First-principles data

Li₄SrBi₂ intermetallic (space group No. 166), (11-20)-oriented surface, 7.2 Å film by HSE06 hybrid DFT → E_vac − E_VBM 4.24 eV
HfZr₁₂Al₃ intermetallic (space group No. 123), neutral zirconium vacancy (site 5 of 5), 32-atom cell, from the pure elements by HSE06 hybrid DFT (remark: doubtful: it includes the strain energy of another functional's geometry) → formation energy 2.38 eV
Zr₂AuC (zirconium gold carbide) (space group No. 63), (100)-oriented surface, 6.5 Å film by AM05 (remark: doubtful: it includes the strain energy of another functional's geometry) → surface energy 2.36 J m⁻²
Hf2Zr3Rh3 (space group Immm), (100) surface, 8.5 Å film by r2SCAN meta-GGA → work function 3.78 eV